When the removal of one surface atom as TiCl(g) on initially unpassivated TiN(100) with chlorine adsorbed to an areal density of 2.8 atoms/nm² (0.71 nm² cell) is calculated with r2SCAN+rVV10 (remark: not checked against measurements; an upper bound), the energy cost of removal at the easiest site found, with any ligands abstracted from the surface is 7.67 eV.
When a 5-atom rhodium cluster supported on β-Si3N4(10-10) bearing 4.5 NH2 and 4.5 NH per square nanometre (lowest form found, unreacted with the surface) is calculated with GGA-PBEsol (remark: the same calculation in r2SCAN+rVV10 missed its lab check; may include a change of the surface itself; an atom lies within the surface), the energy per atom above the bulk-metal reference is 2.37 eV, the binding energy per atom relative to free atoms (positive = bound) is 4.31 eV and the fragmentation energy into adsorbed clusters of 3 and 2 atoms is 3.66 eV.
When the recoil ejection of SiH2 from the surface of HCl-modified H:Si0.5Ge0.5(100)-(2×1) (0.8 added HCl/nm², originally one H per dimer atom) (kick along the outward normal to the group SiH2 as a whole, which has 2 Si-Si bonds to the surface and whose Si lies 1.84 Å below the highest atom, 1.22 nm² cell at 0 K) is calculated with r²SCAN (remark: Bader's method divides the host's own bonds unreliably), the pre-recoil Bader charge Q_B of the Si that receives the kick is 1.30 e and the mean Bader charge ⟨q_Si⟩ of its bonding partners before the recoil is 0.15 e.
We ran binary-encounter-Bethe (BEB) theory on Hartree-Fock orbitals with an ωB97M-V threshold on gaseous GaH(OH)2 (name: hydridodihydroxogallium) (remark: not checked against measurements) and found that its σ_max (total electron-impact ionization) is 6.62 Å² and its peak position of the electron-impact ionization cross section is 94 eV.
We ran LDA on Cd-doped tetragonal (P42/nmc) Hf0.5Zr0.5O2 with Cd on 3.12% of cation sites and compensating vacancies on 1.56% of O sites (stress-free, one quasi-random Zr16Hf15CdO63 cell) (remark: not checked against measurements) and found that its tr(ε_∞)/3 is 5.39.
We ran PBE0-D3(BJ)//ωB97X-D3(BJ) on the reaction of RhCl(PF3)2 with N2H4 to form Rh(NH2NH)(PF3)2 and HCl in the gas phase (remark: the same calculation in ωB97M-V missed its lab check on activation energies) and found that its relative enthalpy ΔH of the singlet TS in step 1 of 2 at 298 K (separated reactants as zero) is -59.4 kJ mol⁻¹.
We ran r2SCAN ΔSCF on r2SCAN+rVV10 geometries on an I atom (bonded to 2 Ru and Al of the surface) of reacted SiH2I2 (split into SiH (on Ru), H (on Ru), I (on Ru) and I (on Al and Ru)) on clean RuAl(110) surface (coverage 1.00 per nm²) (remark: its lab check passed, but had no case like this; other products may be lower) and found that its binding energy E_b of the iodine 3d5/2 level with respect to the Fermi energy after calibration to one experimental line is 619.51 eV.
We ran optB88-vdW//rev-vdW-DF2 on atomic H adsorbed on Mo(321) precovered with 10.8 H per nm² (1.67 nm² cell) (remark: the same calculation in rev-vdW-DF2 missed its lab check on clean surfaces; the clean surface's cell may differ in width) and found that its weakening of adsorption relative to the clean surface (positive if weaker) is 0.42 eV.
When parkerite-type Bi2Pd3Se2 (r2SCAN structure, axes c < b < a) is calculated with HSE, the constant-mean-free-path ρλ (harmonic mean over the three principal axes) is 25.4 ×10⁻¹⁶ Ω m².
When the reaction O2* → 2 O* on Ru(0001) precovered with 1.3 (Cp) per nm² (1.59 nm² cell) is calculated with harmonic transition-state theory on r2SCAN+rVV10//rev-vdW-DF2 (remark: the same calculation in rev-vdW-DF2 missed its lab check on clean surfaces' barriers; an adsorbed state may be short-lived; it may split as it lands), the log10 k_fwd (s⁻¹) at 200 °C is 12.8, the log10 k_fwd (s⁻¹) at 300 °C is 12.9 and the log10 k_fwd (s⁻¹) at 400 °C is 12.9.
We ran optB88-vdW//rev-vdW-DF2 on the surface reaction CH3CH2C(O)CHCCC_ads → CH3CHC(O)CHCCC_ads + H_ads on single-crystal Ir(211) (remark: not checked against measurements) and found that its energy change of the surface reaction, each species adsorbed on its own is -0.29 eV.
When t-phase HfO2 (space group P42/nmc) with 6.25 cation% Ce (clamped to the polar phase's (111) plane at +1% biaxial strain, in its own lowest orientation, one quasi-random Hf30Ce2O64 cell) is calculated with r2SCAN+rVV10 (remark: the tetragonal cell is distorted, and is tetragonal only on average), the V per cation is 33.82 Å^3 and the mean biaxial stress (tension positive) is 0.5 GPa.
We ran r2SCAN+rVV10 on antipolar o-HfO2 (Pbca) (clamped to the polar phase's (001) plane at 0% biaxial strain, in its own lowest orientation) and found that its V per cation is 32.79 Å^3 and its mean biaxial stress (tension positive) is -0.7 GPa.
When Cl hopping between interstitial positions in Al3Ru2 [#139] (in the fastest direction, within the (001) plane, under 1 bar of Cl2, as if the solution stayed dilute and no compound formed) is calculated with r2SCAN+rVV10 + harmonic transition-state theory on rescaled r2SCAN geometries and vibrations (remark: not checked against measurements; reaching this path from the most stable site may cost more), the base-10 logarithm of the permeability in atoms per meter per second at 100 °C is -62.3, the base-10 logarithm of the permeability in atoms per meter per second at 400 °C is -26.9 and the base-10 logarithm of the permeability in atoms per meter per second at 800 °C is -10.4.
We ran r²SCAN on a C_O center in rutile tin(IV) oxide [#136] (charge +2, C1 symmetry, local vibrational mode: the 3rd highest of 3, mainly a stretch of Sn-C) (remark: may lie within the host's longitudinal optical band) and found that its squared amplitude of the normalised mass-weighted eigenvector on one O atom at a distance of 1.27 Å from the defect C is 0.37, its squared amplitude of the normalised mass-weighted eigenvector on one O atom at a distance of 1.31 Å from the defect C is 0.34, its mode kinetic energy fraction on the defect C is 0.21 and its tilt of the defect C atom's oscillation direction away from the c-axis is 59 deg.
When a Ga atom (neighbours O at 1.81, 1.83, 1.85 and 2.00 Å; nearest metal Ga at 2.83 Å; 2.19 Å from the defect) at an O vacancy (charge +2; the missing O was bonded to 2 In and 1 Ga; nearest metals In at 2.1 Å, In at 2.2 Å, Ga at 2.2 Å, In at 3.2 Å and In at 3.9 Å) in amorphous phase of In-Ga-Zn-O with 4:1:1 cation stoichiometry is calculated with r²SCAN (remark: such values missed their lab check; a learned potential made the glass), the quadrupole interaction constant C_Q of the ⁷¹Ga nucleus is 31.0 MHz and the asymmetry parameter η of the electric field gradient tensor is 0.50.